Calculated properties

[HSE06] Mg-In-Zn compound Mg5InZn [P4/mmm] (remark: doubtful: it includes the strain energy of another functional's geometry): heat of formation = -0.02 eV per atom
[LDA] copper hafnium nitride (CuHf3N4) [Pm-3m]: near-Fermi-level density of states (DOS, window half-width ≈ 0.2 eV) = 0.278 states/eV per atom
[HSE06] ordered Ba0.25Sr0.75GaIn [Pm]: calculated bandgap energy = 0.00 eV
[rev-vdW-DF2] ReB2-type ruthenium diboride: near-Fermi-level density of states (DOS, window half-width ≈ 0.2 eV) = 0.377 states/eV per atom
[rev-vdW-DF2] h-boron nitride [P63/mmc] (remark: doubtful: two programs disagree under rev-vdW-DF2): average κL at room temperature = 208.9 W m-1 K-1, κ_lat ⊥ c at room temperature = 310.7 W m-1 K-1, c-axis lattice thermal conductivity at room temperature = 5.408 W m-1 K-1, orientation-averaged phonon thermal conductivity at room temperature for isotopically pure material = 259.3 W m-1 K-1 [observed: thermal conductivity 60 W/(m K) (hexagonal, ceramic), thermal conductivity 400 W/(m K) (hexagonal, in the basal plane), thermal conductivity 1.7 W/(m K) (hexagonal, polycrystal, along c, 298 K, pyrolytic BN, textured)]
[r2SCAN] La-Ni-Zn compound LaNi3Zn2 [Cmmm]: near-Fermi-level density of states (DOS, window half-width ≈ 0.2 eV) = 0.612 states/eV per atom, isotropically averaged Drude plasma energy = 4.207 eV, product of resistivity and electron mean free path, averaged over directions = 12.02 10⁻¹⁶ Ω m²
[r2SCAN] ordered Rb0.5K0.5MgP [P4mm]: atomic volume = 25.9 Å³ per atom
[GFN1-xTB (tight binding)] Al1 B1 Ga2 P4 [P3m1], -1.5% biaxial strain in the (10-10) plane: wavenumber of the lowest-lying optical phonon at the Brillouin zone centre (negative if imaginary) = 61.82 cm^-1
[rVV10] At1 Nb1 O2 [Cmcm]: D_calc = 6.827 g cm⁻³, average distance from each atom to its closest neighbor = 2.268 Å, length of lattice vector a = 3.876 Å, unit-cell edge length b = 21.66 Å, cell length c = 3.881 Å, mean Nb-site bond distance (CN = 5) = 2.019 Å
[N12] Ba2ScSbO6 [Fm-3m]: atomic volume = 13.6 Å³ per atom
[SCAN+rVV10] BaCaB2O5 [C2]: heat of formation = -3.06 eV per atom
[BEEF-vdW] Rb-Cd compound RbCd5 [P6/mmm]: calculated bandgap energy = 0.00 eV
[SevenNet-0 (machine-learned potential)] lanthanum rhodium phosphide (LaRhP) [P63/mmc]: bulk elastic modulus = 121 GPa
[B1WC] KAuI2 (potassium diiodoaurate(I)) [C2/m], on the lattice of TlAuI2: wavenumber of the lowest-lying optical phonon at the Brillouin zone centre (negative if imaginary) = 38.19 cm^-1
[AM05] cesium aluminum silicide (CsAlSi) [P-6m2] (remark: without LO-TO splitting): maximum zone-center phonon frequency (no LO-TO splitting) = 428 cm^-1
[mBJ] zinc indium oxide (Zn3In2O6) [R3m], +3% biaxial strain in the (0001) plane, other dimensions held: calculated bandgap energy = 2.22 eV [observed: unstrained Zn3In2O6 (lamellar, wurtzite-type ZnO slabs interspersed with InO3 lamella, R-3m): band gap 2.6 eV]
[HSE06] Cd-Ti-Ta compound CdTiTa [P4/nmm]: calculated bandgap energy = 0.00 eV
[r2SCAN] RbNbO3 [R3m]: maximum zone-centre phonon frequency ω_max of the modelled cell = 850.8 cm^-1
[HSE06] ordered Hg0.4Cd0.6S0.8Se0.2 [R3m], +2% biaxial strain in the (0001) plane: atomic volume = 27.0 Å³ per atom
[optB88-vdW] HfWB2 [Amm2]: heat of formation = -0.64 eV per atom
[PBEsol] silver manganese indium telluride (AgMn2InTe4) [I-42m], +1.5% biaxial strain in the (001) plane: maximum spin magnetic moment on a single atom = 4.113 μB, strain energy = 1.592 meV/atom, half-trace of the in-plane stress tensor (compression negative) = 0.553 GPa
[PET-OMat-S (machine-learned potential)] V-Pb compound V2Pb [I4/mmm]: atomic volume = 17.0 Å³ per atom
[HSE06] BaPb2F6 [Immm], at 7.5 GPa: calculated min. direct gap = 6.246 eV
[MACE-MPA-0 (machine-learned potential)] Sr2SiO4 (distrontium silicate) [P21/m]: arithmetic mean of the Voigt and Reuss shear moduli = 21.50 GPa, isotropic Young's modulus in the Voigt–Reuss–Hill (VRH) scheme = 57.44 GPa, Poisson's ratio (Hill) = 0.336, polycrystalline P-wave velocity = 4.612 km s⁻¹, polycrystalline transverse sound velocity = 2.292 km s⁻¹, Debye temperature ΘD from the average sound velocity = 307.2 K
[PET-OMAD-S (machine-learned potential)] Al5 As5 In1 P1 [Pmm2]: average κL at room temperature = 22.84 W m-1 K-1, orientation-averaged phonon thermal conductivity at room temperature for isotopically pure material = 22.85 W m-1 K-1
[RPA@r2SCAN] calcium gold arsenide (CaAuAs) [P-6m2] (remark: doubtful: it includes the strain energy of another functional's geometry): heat of formation = -0.84 eV per atom
[PBEsol] Be2 S1 Te4 Zn3 [R3m] (remark: without LO-TO splitting): maximum zone-center phonon frequency (no LO-TO splitting) = 575 cm^-1
[TASK] NiSiO3 [R-3], -1.5% uniaxial strain along [0001]: maximum spin magnetic moment on a single atom = 1.690 μB
[SOGGA] S1 Sn1 Te1 [P-3m1]: near-Fermi-level density of states (DOS, window half-width ≈ 0.2 eV) = 0.320 states/eV per atom
[PBEsol] Mn-Pt compound MnPt2 [Immm] (remark: not the ground state): wavenumber of the lowest-lying optical phonon at the Brillouin zone centre (negative if imaginary) = 96.75 cm^-1
[PBEsol] Ba3 Na3 P2 Sb1 [P-62m]: atomic volume = 29.4 Å³ per atom
[PET-OMat-S (machine-learned potential)] ordered MnAl1.5In0.5 [Fmmm]: bulk elastic modulus = 111 GPa